Calculated properties

With Stillinger-Weber (force field), we obtain for Hg4Se3S [P-43m] an energy of mixing from HgSe and HgS in the F-43m structure of 2.590 meV/atom. With AM05, we obtain for Hg2SeS [P-4m2] (remark: doubtful: it includes the strain energy of another functional's geometry) an energy of mixing from HgSe and HgS in the F-43m structure of 5.101 meV/atom.